According to rVV10, a sheet of CrSeI (space group P21/m, #11) (number of layers: 1) has a magnetic moment of 1.0 μB per atom. At the MACE-MPA-0 (machine-learned potential) level, a (110)-oriented Co4NiAl5 surface (space group P4/mmm, #123) (thickness t = 6.0 Å) shows a surface energy of 2.0 J/m². According to rev-vdW-DF2, AlSCl (space group P3m1) has an elastic constant C44 of 5.38 GPa and a Poisson's ratio (Hill average) of 0.273. According to optB88-vdW, germanium-site aluminum (next to 6 Fe and 3 Ta) in TaFeGe (space group P-62m, #189) (x_Al = 16.7%) has a spin polarisation near the Fermi level of 8.73 % and a largest spin moment on one atom of 1.384 μB. At the DFT-HSE06 level, the (11-20) surface of HgSnS (space group P3m1) (5.9 Å film) shows a theoretical band gap of 1.8 eV. At the r2SCAN+rVV10 level, a neutral aluminum vacancy defect (next to 1 Ag, 2 Al, 3 Cu and 6 Ti) in Ti4AgCu3Al4 (space group Amm2, #38) (36 atoms/cell) (remark: doubtful) shows a net spin moment of the cell of 16.19 μB. According to DFT-r2SCAN, the neutral copper self-interstitial in Ag3Cu (space group P4/nmm, #129) (32 atoms/cell) has a largest shift of a host atom of 0.800 Å. At the DFT-PBEsol level, Ni substituting for Ir in Mg5IrPd4 (space group P4/mmm) (1 in 4) shows a substitution energy of 0.2 eV.